DFT results

the orthorhombic In3GaAlP5(010) surface in Imm2, #44 (6.0 Å film) was studied in PBEsol, where its mean distance to the nearest neighbour equals 2.434 Å, its distance between the film's outermost nuclei equals 4.621 Å and its shortest distance between two atoms equals 2.356 Å. The (11-20) surface of In4GaP3Sb2 in R3m (4.3 Å film) was studied in PBE, where its electron affinity equals 3.4 eV. The (11-20) surface of SrMg2N2 in P-3m1 (7.3 Å film) was studied in HSE06, where its computed band gap equals 1.5 eV. Within r²SCAN, the (110) surface of SnSi2 in I41/amd (3.5 Å film) (remark: doubtful: it includes the strain energy of another functional's geometry) is found to have a surface energy of 0.9 J/m2. Within SevenNet-l3i5 (machine-learned potential), orthorhombic Ni6In2BiSb in Pmm2, #25 is found to have a volume of 16 Å³/atom. Within RPBE+D3, a (100) slab of gallium(III) oxide (about 12 Å thick, with In for the outermost Ga) is found to have a computed band gap of 2.1 eV. Within PET-OMAD-S (machine-learned potential), the Zr_Ta defect in monoclinic TaNbO5 in Pm, #6 (1 in 4) is found to have a substitution energy of 0.6 eV. monoclinic ZrPdNi2Si4 in Pm, #6 was studied in PBEsol, where its lattice constant a equals 5.440 Å, its lattice constant b equals 3.620 Å, its lattice constant c equals 11.46 Å, its density equals 6.330 g/cm³, its mean distance to the nearest neighbour equals 2.366 Å and its β of the conventional cell equals 96.61 °. tetragonal Ca2HgSn in I4/mmm, #139 was studied in PET-MAD-S 1.6 (machine-learned potential), where its volume equals 28 Å³/atom. Within LDA, the orthorhombic Ru3Pt(100) surface in Imm2, #44 (8.1 Å film) is found to have a work function of 4.9 eV. The V_Cl^{0} defect (site 1 of 2) in a sheet of Zr4N4Cl3Br (36-atom cell) was studied in r²SCAN+D3(BJ), where its electron affinity equals 4.5 eV. the α-magnesium bismuthide(11-20) surface (4.7 Å film) was studied in r²SCAN, where its electron affinity equals 3.4 eV. Within PET-OMat-S (machine-learned potential), the tetragonal LaIrGe3(100) surface in I4mm, #107 (6.7 Å film) is found to have a surface energy of 0.9 J/m2. Within PET-MAD-S 1.6+D3(BJ) (machine-learned potential), the V_Cu^{0} defect (site 2 of 2) in tetragonal Cu2InAlSe4 in I-4, #82 (32-atom cell, from the pure elements) is found to have a formation energy of 0.2 eV. Within PBEsol, the orthorhombic AlRhCo2(110) surface in Pmmm, #47 (6.3 Å film) is found to have a net magnetic moment of 0.8 μB/atom. monoclinic BiSb3Te6 in Pm, #6 was studied in PET-MAD-S 1.6+D3(BJ) (machine-learned potential), where its bulk modulus equals 28 GPa. Measurements on Bi0.5Sb1.5Te3 (alloy, R-3m) find a bulk modulus of 43.7 GPa (initial sample before powdering, 4 mass% excess Te, ultrasonic).